r²SCAN+rVV10 run on lanthanum and niobium co-doped tetragonal-phase HfO2 (P42/nmc), at 6.25% and 6.25% of cation sites, respectively, lattice-matched to the polar phase's (001) plane under -2% biaxial strain, own minimum-energy orientation, cation disorder from a single Hf28La2Nb2O64 SQS (remark: the tetragonal cell is distorted, and is tetragonal only on average) finished: average length of bonds to Nb = 1.924 Å